crystal	space group	case	functional	result
RbCd₄As₃	R3̄m	(101̄7) face	r2SCAN+rVV10	surface energy 0.54 J/m²
Fe₃Co₇	C2/m	-	r2SCAN meta-GGA	energy of formation -0.12 eV per atom
In₂S₃	R3̄m	(0001) face	r2SCAN+rVV10	surface energy 0.14 J/m²
InAsTe₃	P2₁/m	-	rev-vdW-DF2	energy of formation -0.12 eV per atom